Simulation summary

| formula | symmetry | case | method | remark | result |
|---|---|---|---|---|---|
| FePdSi4 | R-3m | -1.5% biaxial strain in the (0001) plane | GGA-PBEsol | - | density of states within about 0.2 eV of the Fermi level 0.341 states/eV per atom; energy relative to the unstrained cell 4.138 meV/atom; mean in-plane stress, positive in tension -3.703 GPa |
| MnCoPtNi | Imma | -3% biaxial strain in the (001) plane | GGA-PBEsol | doubtful | density of states within about 0.2 eV of the Fermi level 1.223 states/eV per atom; spin polarisation near the Fermi level 4.29 %; mean in-plane stress, positive in tension -14.58 GPa |
| Y2Sc3N5 | C2/m | - | MACE-MPA-0+D3(BJ) (machine-learned potential) | - | formation energy -1.97 eV/atom |
| W3N8 | Cmmm | +1% biaxial strain in the (100) plane | GGA-PBE | - | lattice constant a 6.624 Å; lattice constant b 10.51 Å; lattice constant c 3.942 Å; density 8.028 g/cm³; mean distance to the nearest neighbour 1.979 Å; shortest distance from W to its first shell of neighbours 1.971 Å |
| OsFeNi6 | C2/m | -3% biaxial strain in the (001) plane | MACE-MPA-0 (machine-learned potential) | - | volume 11.2 Å³/atom |
| ZrTi3O8 | P2 | - | PBEsol+U | - | hole mass (harmonic mean over directions) 2.099 m_e |
| K2Mn3HfF12 | R-3m | - | PBE+U | - | largest spin moment on one atom 4.670 μB |
| KAg2AuO2 | Imm2 | - | GGA-PBE | - | volume 20.8 Å³/atom |